DFT results

Formula; Space group; Method; Remark; Heat of formation [eV/atom]
BiNaSeTe; R3m, No. 160; PET-MAD-S 1.6 (machine-learned potential); -; -0.8
ordered Cs0.75K0.25I; Cmmm, No. 65; WC; -; -1.7
ZrAl2N2; R-3m, No. 166; r2SCAN+rVV10; doubtful: it includes the strain energy of another functional's geometry; -1.2
In2Ge2Te7; Fd-3m, No. 227; LDA; doubtful: it includes the strain energy of another functional's geometry; 0.2
Al3NiHf2; R-3m, No. 166; SCAN; -; -0.6
RbKBaSrBr6; R3; LAK; doubtful: it includes the strain energy of another functional's geometry; -2.4
In2PdF6; Fm-3m, No. 225; r2SCAN; -; -1.7
CdSr5O6; C2/m, No. 12; mBEEF; -; -2.7